First-principles data

CaMg2Cu2 [C2/m], (010) facet, 8.1 Å slab; r2SCAN+D3(BJ); work function Φ 3.49 eV
Pd9Sn2Bi [P4/mmm], Al substituting for Sn, 1 in 4; DFT-HSE06; energy of substitution -0.55 eV
Cd3HgZn2Te6 [P3m1], neutral Hg-on-Te antisite (site 4 of 6), 36-atom supercell, referenced to the pure elements; DFT-r2SCAN (remark: doubtful: it includes the strain energy of another functional's geometry); defect formation energy 3.08 eV
Hf2CSi [P63/mmc]; DFT-PBEsol; near-Fermi-level density of states (DOS, window half-width ≈ 0.2 eV) 0.311 states/eV per atom; Voigt–Reuss–Hill shear modulus 115.6 GPa; VRH Young's modulus 283.7 GPa; C11 303.7 GPa; C12 85.13 GPa; C13 118.0 GPa
Ni5Al3 [Pbam], (100) facet, 9.9 Å slab; DFT-PBEsol; near-Fermi-level density of states (DOS, window half-width ≈ 0.2 eV) 0.545 states/eV per atom
Ir2NiGa [Fm-3m], Fe at the Ir position, site fraction 1/16; DFT-PBEsol; near-Fermi-level density of states (DOS, window half-width ≈ 0.4 eV) 0.949 states/eV per atom; spin polarization around the Fermi energy -18.22 %; total spin magnetic moment of the cell 12.95 μ_B; largest on-site spin moment 2.616 μ_B
V2MoAu [P4/mmm], (110) surface, 4.4 Å film; DFT-HSE06; near-Fermi-level density of states (DOS, window half-width ≈ 0.2 eV) 0.653 states/eV per atom
TiTaRuCo [Pmmm]; EV93; near-Fermi-level density of states (DOS, window half-width ≈ 0.4 eV) 0.631 states/eV per atom; spin polarization around the Fermi energy 35.66 %; largest on-site spin moment 1.431 μ_B
PdAl4Si [I41/amd], neutral vacant Si site, 48-atom supercell, referenced to the pure elements; BEEF-vdW (remark: doubtful: it includes the strain energy of another functional's geometry); defect formation energy 0.70 eV
YScAsSe [R3m], neutral vacant Y site, 52-atom supercell, referenced to the pure elements; mBEEF (remark: doubtful: it includes the strain energy of another functional's geometry); defect formation energy 2.13 eV
Pd5ZnSe [P4/mmm], Cl at the Se position, site fraction 1/4; DFT-PBEsol; energy of substitution 1.76 eV
ordered In0.5Ga0.5As0.5Sb0.5 [P2221], (110) facet, 4.3 Å slab; DFT-HSE06; ionisation energy 5.39 eV
silicon diphosphide (SiP2), two-dimensional structure; PBEsol+D3; ionisation energy 5.77 eV
CsAgC2 [P42/mmc], Si at the C position, site fraction 1/16; DD-RSH-CAM; computed largest Eg near the Fermi energy 3.763 eV; computed energy gap between occupied and unoccupied states 3.763 eV
CsPdCl3 [Ibam]; PET-OMAD-S (machine-learned potential); enthalpy of formation -1.16 eV atom⁻¹
Mo2GaC [R3m], (11-20) surface, 4.5 Å film; HSE12; work function Φ 4.06 eV
SrCaAg4Ge2S8 [P222]; evGW0@r2SCAN; computed band gap 1.39 eV
indium pyrosilicate (In2Si2O7) [Fd-3m], Co at the In position, site fraction 1/8; DFT-PBEsol; total spin magnetic moment of the cell 4 μ_B; largest on-site spin moment 2.785 μ_B
aluminum orthoarsenate (AlAsO4) [P21], (100) facet, 8.9 Å slab; HISS (remark: doubtful: a missing or small moment may come from starting with too little spin, or none); computed direct gap Eg,dir 0.208 eV
Zr2TaVGe2 [Immm]; DFT-PBEsol; near-Fermi-level density of states (DOS, window half-width ≈ 0.4 eV) 0.547 states/eV per atom
TiCr3CuTe8 [R3m]; vdW-DF-C09 (remark: doubtful: it includes the strain energy of another functional's geometry); enthalpy of formation -0.19 eV atom⁻¹
FePt4Pd4 [I4/mmm], (100) facet, 8.2 Å slab; vdW-DF-cx; near-Fermi-level density of states (DOS, window half-width ≈ 0.2 eV) 1.352 states/eV per atom; spin polarization around the Fermi energy -13.64 %; largest on-site spin moment 3.251 μ_B
Zr6TiC7 [R-3m], neutral vacant C site (site 3 of 4), calculated in a cell of 42 atoms; DFT-HSE06; near-Fermi-level density of states (DOS, window half-width ≈ 0.4 eV) 0.109 states/eV per atom
Au3In4Sn2 [P3m1]; DFT-r2SCAN; near-Fermi-level density of states (DOS, window half-width ≈ 0.4 eV) 0.329 states/eV per atom